According to r2SCAN-D4/SMD//B3LYP-D4 with 12 explicit outer waters, the reaction [Ce(C2H3O2)(H2O)7]²⁺ ⇌ [Ce(C2H3O2)(OH)(H2O)5]⁺ + H2O + H⁺ in aqueous solution (ligand, in any protonation state: acetate) (remark: the same calculation in ωB97M-V/SMD missed its lab check; the method's mean absolute error on like measurements is 2.6 log units; Ce's f orbital was held fixed, which can move it by several kJ/mol) has a −log₁₀ K_a (T = 25 °C) of 4.5.